Calculated properties

CdZn3O4 (Cm), at 12 GPa by PBE+D3(BJ) => average electron effective mass 0.10 mₑ
Y2HfTiO7 (Cm), +1% biaxial strain in the (100) plane by GGA-PBEsol (remark: doubtful: the k-points may have missed a band edge, or a crossing of bands) => average electron effective mass 4.23 mₑ
HfGeO₄ (P4/nbm, no. 125) by GGA-PBEsol (remark: doubtful) => average electron effective mass 0.64 mₑ
cesium rubidium platinum iodide CsRbPtI₆ (F4̄3m, no. 216), under biaxial strain of -2.4% in the (111) plane, other dimensions fixed by AM05 (remark: doubtful: the gap is so narrow that the bands may be inverted) => average electron effective mass 0.33 mₑ